Task: estimate the DFT-PBEsol result for the C-vacancy pair (CB–VB) in h-boron nitride (at the experimental lattice constant, q = -1, point group Cs).
Answer: shortest C–N bond length at the defect 1.278 Å